DFT results

Compound, Space group, Theory, Result
Y3Mg3PtCuGa, P-6, r²SCAN, "ε″ (interband, 3 eV) 7.8; ε″ (interband, 5 eV) 6.7"
AgIn3Sn2, Cmmm, r²SCAN, "ε″ (interband, 0.5 eV) 129; ε″ (interband, 0.75 eV) 113; ε″ (interband, 1 eV) 73; ε″ (interband, 1.25 eV) 53; ε″ (interband, 1.5 eV) 46; ε″ (interband, 2 eV) 21"
ZrPd5As, P4/mmm, r²SCAN, "ε″ (interband, 0.5 eV) 26; ε″ (interband, 0.75 eV) 29; ε″ (interband, 1 eV) 22; ε″ (interband, 1.25 eV) 25; ε″ (interband, 1.5 eV) 39; ε″ (interband, 2 eV) 28"
Ir3Se8, R-3, r²SCAN, "ε″ (interband, 0.5 eV) 3.2; ε″ (interband, 0.75 eV) 3.1; ε″ (interband, 1 eV) 7.3; ε″ (interband, 1.25 eV) 6.1; ε″ (interband, 1.5 eV) 6.1; ε″ (interband, 2 eV) 10"
Cu2FeGa, P4/mmm, r²SCAN, "ε″ (interband, 0.5 eV) 46; ε″ (interband, 0.75 eV) 41; ε″ (interband, 1 eV) 29; ε″ (interband, 1.25 eV) 28; ε″ (interband, 1.5 eV) 37; ε″ (interband, 2 eV) 32"
La5Ge3C, P63/mcm, r²SCAN, "ε″ (interband, 0.5 eV) 24; ε″ (interband, 0.75 eV) 20; ε″ (interband, 1 eV) 24; ε″ (interband, 1.25 eV) 20; ε″ (interband, 1.5 eV) 16; ε″ (interband, 2 eV) 16"
CaLa2Pt, R3m, r²SCAN, "ε″ (interband, 3 eV) 4.2; ε″ (interband, 5 eV) 6.6"
FeIr3, P4/mmm, r²SCAN, "ε″ (interband, 3 eV) 22; ε″ (interband, 5 eV) 7.4"
Pd15AuSn4, P4/mmm, r²SCAN, "ε″ (interband, 0.5 eV) 104; ε″ (interband, 0.75 eV) 66; ε″ (interband, 1 eV) 47; ε″ (interband, 1.25 eV) 46; ε″ (interband, 1.5 eV) 34; ε″ (interband, 2 eV) 27"
Ba2LaTe3, P-3m1, r2SCAN+rVV10, "ε″ (interband, 3 eV) 3.4; ε″ (interband, 5 eV) 6.7"
MgZrRhIr, F-43m, r²SCAN, "ε″ (interband, 3 eV) 13; ε″ (interband, 5 eV) 13"
Cu5Ag2, I4/mmm, r²SCAN, "ε″ (interband, 0.5 eV) 17; ε″ (interband, 0.75 eV) 16; ε″ (interband, 1 eV) 8.0; ε″ (interband, 1.25 eV) 3.1; ε″ (interband, 1.5 eV) 1.9; ε″ (interband, 2 eV) 5.7"
LaSn, Cmcm, r²SCAN, "ε″ (interband, 0.5 eV) 20; ε″ (interband, 0.75 eV) 18; ε″ (interband, 1 eV) 18; ε″ (interband, 1.25 eV) 15; ε″ (interband, 1.5 eV) 16; ε″ (interband, 2 eV) 16"
CaIr4Si2, P42/mnm, r²SCAN, "ε″ (interband, 0.5 eV) 43; ε″ (interband, 0.75 eV) 27; ε″ (interband, 1 eV) 23; ε″ (interband, 1.25 eV) 23; ε″ (interband, 1.5 eV) 23; ε″ (interband, 2 eV) 21"
La7GaBi2N2, I4/mmm, r2SCAN+rVV10, "ε″ (interband, 3 eV) 11; ε″ (interband, 5 eV) 8.7"
SrNiPtGa2, P4/nmm, r²SCAN, "ε″ (interband, 0.5 eV) 63; ε″ (interband, 0.75 eV) 48; ε″ (interband, 1 eV) 35; ε″ (interband, 1.25 eV) 27; ε″ (interband, 1.5 eV) 25; ε″ (interband, 2 eV) 14"
Ag6Zn5Ga, Cmmm, r²SCAN, "ε″ (interband, 3 eV) 11; ε″ (interband, 5 eV) 2.9"
La2AuGa3Al4, P-4m2, r²SCAN, "ε″ (interband, 3 eV) 20; ε″ (interband, 5 eV) 7.1"
Ca3Rh, P63/m, r²SCAN, "ε″ (interband, 0.5 eV) 56; ε″ (interband, 0.75 eV) 59; ε″ (interband, 1 eV) 35; ε″ (interband, 1.25 eV) 20; ε″ (interband, 1.5 eV) 16; ε″ (interband, 2 eV) 9.7"
Sr3Pt3Sn, Cmcm, r²SCAN, "ε″ (interband, 0.5 eV) 69; ε″ (interband, 0.75 eV) 31; ε″ (interband, 1 eV) 25; ε″ (interband, 1.25 eV) 16; ε″ (interband, 1.5 eV) 14; ε″ (interband, 2 eV) 12"
Zr2V3Rh, R-3m, r²SCAN, "ε″ (interband, 3 eV) 18; ε″ (interband, 5 eV) 14"
BaLa5Se6, C2/m, r2SCAN+rVV10, "ε″ (interband, 0.5 eV) 9.8; ε″ (interband, 0.75 eV) 3.5; ε″ (interband, 1 eV) 2.1; ε″ (interband, 1.25 eV) 1.5; ε″ (interband, 1.5 eV) 1.8; ε″ (interband, 2 eV) 3.2"
PdAu2Sn4, C2/m, r²SCAN, "ε″ (interband, 3 eV) 11; ε″ (interband, 5 eV) 4.1"
Ca2Pt2P, C2/c, r²SCAN, "ε″ (interband, 3 eV) 11; ε″ (interband, 5 eV) 8.6"
PdAg2F, P-6m2, r²SCAN, "ε″ (interband, 0.5 eV) 8.8; ε″ (interband, 0.75 eV) 9.2; ε″ (interband, 1 eV) 7.8; ε″ (interband, 1.25 eV) 8.0; ε″ (interband, 1.5 eV) 8.2; ε″ (interband, 2 eV) 8.4"
YSc2ZrS4, P2/m, r²SCAN, "ε″ (interband, 0.5 eV) 89; ε″ (interband, 0.75 eV) 22; ε″ (interband, 1 eV) 9.9; ε″ (interband, 1.25 eV) 5.9; ε″ (interband, 1.5 eV) 3.9; ε″ (interband, 2 eV) 2.6"
Pt2Cu3Zn, P21/m, r²SCAN, "ε″ (interband, 0.5 eV) 79; ε″ (interband, 0.75 eV) 37; ε″ (interband, 1 eV) 31; ε″ (interband, 1.25 eV) 26; ε″ (interband, 1.5 eV) 23; ε″ (interband, 2 eV) 15"
Ga5Al, I4/mcm, r²SCAN, "ε″ (interband, 3 eV) 8.1; ε″ (interband, 5 eV) 1.7"
Mg3Pd2Ga9, Immm, r²SCAN, "ε″ (interband, 3 eV) 18; ε″ (interband, 5 eV) 6.0"
BaScIn, P4/nmm, r²SCAN, "ε″ (interband, 0.5 eV) 20; ε″ (interband, 0.75 eV) 26; ε″ (interband, 1 eV) 24; ε″ (interband, 1.25 eV) 17; ε″ (interband, 1.5 eV) 21; ε″ (interband, 2 eV) 14"
FeCo3Ir4, I4/mmm, r²SCAN, "ε″ (interband, 3 eV) 15; ε″ (interband, 5 eV) 7.3"
RhPd2Sb6, P-31m, r²SCAN, "ε″ (interband, 3 eV) 16; ε″ (interband, 5 eV) 5.7"